formula, system, method, remark, (-1/0) CTL above the VBM [eV], (-1/0) CTL below the CBM [eV]
silicon, "substitutional Pt complexed with the Li interstitial (Pt_Si–Liᵢ), total magnetic moment 1 μB for q = 0 and 2 μB for q = -1", HSE06, the spin is unsure, 0.91, 0.23